Formula & Symmetry & Case & Method & Remark & Result & lab value \\
\hline
PtFe & P4/mmm & on the lattice of MnFe & AM05 & - & density of states N(E) averaged over approximately E_F ± 0.2 eV 1.153 states/eV per atom; Fermi velocity averaged over the Fermi surface 5.263 10⁵ m/s; maximum local spin moment 0.000 μ_B & unstrained PtFe (chemically ordered): ordered moment 2.8 μB (for Fe, neutron diffraction) \\
Mn2Pd3Ag3 & I4mm, No. 107 & uniaxially strained by +1.5% along [001] & PBE & - & density of states N(E) averaged over approximately E_F ± 0.2 eV 0.344 states/eV per atom; spin polarisation near the Fermi level -7.62 %; maximum local spin moment 4.020 μ_B; energy relative to the unstrained structure 0.802 meV atom⁻¹; uniaxial stress σ (positive in tension) 1.329 GPa & - \\
trigonal iridium ditelluride & - & under biaxial strain of +3% in the (0001) plane, other dimensions fixed & LDA & - & density of states N(E) averaged over approximately E_F ± 0.2 eV 0.642 states/eV per atom; Fermi velocity averaged over the Fermi surface 5.213 10⁵ m/s & - \\
CuSi3 & P-6m2, No. 187 & - & LDA & doubtful & density of states N(E) averaged over approximately E_F ± 0.2 eV 0.356 states/eV per atom; Fermi velocity averaged over the Fermi surface 10.30 10⁵ m/s & - \\
Re2VS4Se2 & - & ultrathin sheet, +2% equibiaxial in-plane strain & PBEsol & - & density of states N(E) averaged over approximately E_F ± 0.2 eV 0.323 states/eV per atom; energy relative to the unstrained structure 8.703 meV atom⁻¹; mean in-plane stress (σ_xx + σ_yy)/2 (negative in compression) 2.508 N/m & - \\
SiPbN2F2 & Cmmm, No. 65 & external pressure of 5 GPa & PBE & doubtful & density of states N(E) averaged over approximately E_F ± 0.2 eV 0.621 states/eV per atom & - \\
ordered Ta0.5Nb0.5C & R-3m, No. 166 & under biaxial strain of +2.25% in the (0001) plane & PBE & - & density of states N(E) averaged over approximately E_F ± 0.2 eV 0.334 states/eV per atom; Fermi velocity averaged over the Fermi surface 7.382 10⁵ m/s & - \\
Sr2NbTiO6 & P4/mmm, No. 123 & under biaxial strain of +4.5% in the (100) plane & PBE & - & density of states N(E) averaged over approximately E_F ± 0.2 eV 0.211 states/eV per atom & - \\
HfPd & Pm-3m, No. 221 & - & WC & - & density of states N(E) averaged over approximately E_F ± 0.2 eV 0.919 states/eV per atom; Fermi velocity averaged over the Fermi surface 5.477 10⁵ m/s & - \\
NiCo2Si6 & P-3m1 & - & r²SCAN & - & density of states N(E) averaged over approximately E_F ± 0.2 eV 0.215 states/eV per atom & - \\
ZrN (zirconium(III) nitride) & P63/mmc, No. 194 & - & revTPSS & - & density of states N(E) averaged over approximately E_F ± 0.2 eV 0.264 states/eV per atom & - \\
ordered Ga0.5Al0.5Sb & C2/m, No. 12 & under biaxial strain of -2% in the (001) plane & PBE & doubtful: the k-mesh, or the interpolation on it, may be too coarse & density of states N(E) averaged over approximately E_F ± 0.2 eV 0.352 states/eV per atom; Fermi velocity averaged over the Fermi surface 9.649 10⁵ m/s & - \\